optB88-vdW//r2SCAN+rVV10 predicts that the reaction Ru(chd)(CO)2* + H2 → Ru(chd)(CO)2(H2) (which leaves the surface) on TiN(111), with a full layer of O in the places of the next N, and H on one O in three, carrying the product of Ru(chd)(CO)3 → Ru(chd)(CO)2* + CO (0.93 nm² periodic slab model) (remark: not checked against measurements) has a ΔE‡ (from the adsorbed state) of 0.53 eV, an apparent activation energy relative to the separated reactants of 0.38 eV, a reaction energy with the products still adsorbed, referenced to the separated reactants of -0.10 eV, an energy of the separated products relative to the separated reactants of 0.79 eV and a ΔE$_{des}$ (gaseous product) of 0.89 eV.